Compound; Symmetry; System; Method; Remark; Result
Y3Ni2Si2; Immm; -; r2SCAN meta-GGA; -; "ρ_calc 5.19 g/cm3; E_compound − E_competing phases 25 meV per atom; N(EF) 0.59 per eV per atom"
FeCo3B4; Pm; (012) face; r2SCAN meta-GGA; -; E_surf 2.2 J/m2
ZrAl2Ge; I4/mmm; -; OFR2; -; heat of formation -0.5 eV per atom
Ca5Al2Bi6; Pbam; -; ab initio molecular dynamics (r2SCAN+rVV10, at a learned potential's melting point); with its light atoms made heavier; atom-averaged self-diffusivity of the melt at the predicted melting point from first-principles molecular dynamics 1.5 10⁻⁵ cm²/s
KWSbO6; Ima2; (100) face; r2SCAN meta-GGA; -; E_surf 1.1 J/m2
LaBi2O4Br; P2_1/c; -; r2SCAN meta-GGA; -; heat of formation -2.1 eV per atom
RaSrNBr; R-3m; -; r2SCAN+rVV10; -; "shear modulus 24 GPa; Young's modulus (Y) 62 GPa"
VRuBe4; F-43m; -; r2SCAN meta-GGA; -; heat of formation -0.5 eV per atom